First-principles data

Crystal; Space group; Method; Result
V2Rb3F7; I4/mmm; r2SCAN+U; largest spin magnetic moment in an atom-centered sphere 2.26 Bohr magnetons
TcCl3; R-3m; r2SCAN+rVV10; "density of states effective mass for electrons 13 m0; effective DOS Nc (T = 300 K) 1.2e+21 cm⁻³; separation between the lowest conduction band and the next one of the same spin 0.08 eV; effective mass of holes 30 m0; valence band DOS mass 17 m0; Nv at 300 K 1.8e+21 cm⁻³"
TiInF6; P-1; HSE; largest absolute integrated magnetization in any Ti atomic sphere 0.73 Bohr magnetons
LaCaTe2; R-3m; r2SCAN+rVV10; "ε1 at 633 nm 3.4; imaginary part of the dielectric function at 633 nm 2.1"
ZrFe3Ge2; P63/mmc; r²SCAN; "mean Bader effective charge QB of Zr 1.54 e; mean Bader effective charge QB of Fe 0.05 e; mean Bader effective charge QB of Ge -0.85 e"
YNiPd2Ga4; R-3m; r²SCAN; formation enthalpy -0.61 eV/atom
Al3Ti2Sc; Imma; r²SCAN; "zz component of the Sc electric-field-gradient tensor in its principal axis system -0.30 ×10²¹ V/m²; ηQ(Sc) 0.26; Sc quadrupolar coupling constant CQ (absolute value) 1.59 MHz; highest zero-field quadrupole resonance frequency of the Sc nuclei 0.338 MHz"
Mn3TiSb2(PO4)6; P1; r2SCAN+U; "computed minimum direct band gap 0.80 eV; computed SOC-corrected band gap 0.80 eV"